Within LAK on r2SCAN geometries, the F-43m phase of GaSb with S-for-Sb substitution at 6.25% of the Sb positions (doping level 1.1×10²¹ cm⁻³) (without spin-orbit coupling, r2SCAN+rVV10 cell size and shape kept as before doping, periodically spaced neutral dopants) (remark: the same calculation in HSE06 missed its lab check; the band is ill-defined at some k-points; the mass is rough, as the band is strongly mixed; the sampled k-points may miss some valleys) is found to have an optical effective mass of the electrons of 0.238 m_e and a unscreened plasma energy of 2.52 eV.